At the PET-MAD-S 1.6+D3(BJ) (machine-learned potential) level, rhombohedral In4S2SeTe in R3m, No. 160 shows a lowest optical phonon frequency at Γ (imaginary shown as negative) of 19.29 cm^-1.

According to PET-OMat-S (machine-learned potential), Y2IrAgC in P4/mmm has a bulk modulus B0 of 113 GPa.

According to GGA-PBEsol, tetragonal Cu2HfSi2 in I4/mmm, No. 139 has an in-plane ρ0 × λ (⊥ c) of 19.51 10⁻¹⁶ Ω m², a ρλ along the c-axis of 25.71 10⁻¹⁶ Ω m², a Poisson's ratio from the Hill-averaged bulk and shear moduli of 0.313, a polycrystalline longitudinal sound velocity of 5.409 km s⁻¹, a polycrystalline transverse sound velocity of 2.822 km s⁻¹ and a Debye temperature from elastic constants of 391.3 K.

At the r²SCAN level, trigonal BiLaO6Rh in P312, No. 149 shows a net magnetization of 0.11 μB/atom.

At the GGA-PBEsol level, orthorhombic Hf2N3Nb in Immm, No. 71 shows a lowest optical phonon frequency at Γ (imaginary shown as negative) of 110.6 cm^-1.

According to GGA-PBEsol, zinc-blende CdS in F-43m (+2.25% shear strain between [001] and [110]) has an E(ε) − E(0) of 1.025 meV per atom and a τ of 0.592 GPa.

At the HSE06+D3 level, tetragonal GaPSe4 in P-42c, No. 112 shows a lowest optical phonon frequency at Γ (imaginary shown as negative) of 36.92 cm^-1.

At the GGA-PBEsol level, rhombohedral MgO6Sc2Sn in R3, No. 146 (remark: without LO-TO splitting) shows an ω_max(Γ) of 633 cm^-1.

According to r²SCAN, Ba2Ca4HfO8 in I4/mmm has a ΔHf of -3.08 eV atom⁻¹.

At the revTPSS level, monoclinic GeLi2SSe3Th in Pm, No. 6 (remark: doubtful: it includes the strain energy of another functional's geometry) shows a ΔHf of -1.25 eV atom⁻¹.

At the HSE level, monoclinic AsCd2P2SbSn2 in C2, No. 5 shows a calculated lowest direct bandgap of 0.580 eV.

At the r²SCAN level, tetragonal Hf2KLaO6 in P4/mmm, No. 123 shows a ΔHf of -3.65 eV atom⁻¹.